DFT results

[DFT (r2SCAN)] TcMoTaHf3Ba6O18 in #186: net magnetic moment = 0.0 μB/atom
[r²SCAN+rVV10] L10 CdPd: shear modulus = 49 GPa, Young's modulus = 132 GPa
[r²SCAN+U] Ni2Ba3O5 in #17: formation energy = -2.1 eV/atom
[DFT (r2SCAN)] BaHfWO6 in Pnnm: net magnetic moment = 0.0 μB/atom
[DFT (r2SCAN)] CdMgNd2Fr2Po6 in #38, (101) facet (remark: perhaps lowered by a distortion): surface energy = 0.3 J/m2
[r²SCAN+rVV10] HfSc2MnSe6 in #13: density = 5.60 g/cm³, energy above competing phases = 19 meV/atom, cohesive energy = 5.10 eV/atom
[DFT (r2SCAN)] Ga2HfO3 in C2/m: net magnetic moment = 0.0 μB/atom
[DFT (r2SCAN)] Sn2Rh2FeTi2 in #160: formation energy = -0.6 eV/atom
[DFT (r2SCAN)] Be2SiON2 in #186: volume = 8 Å³/atom
[hybrid DFT (HSE06)] IrSi2O6 in P-1: calculated least direct gap = 1.79 eV
[DFT (r2SCAN)] orthorhombic NiMnGe in #62: density = 7.83 g/cm³, energy above competing phases = 14 meV/atom, cohesive energy = 4.24 eV/atom, states at Fermi level = 0.45 per eV per atom
[r²SCAN+U] ScFe2F9 in #164: net magnetic moment = 0.0 μB/atom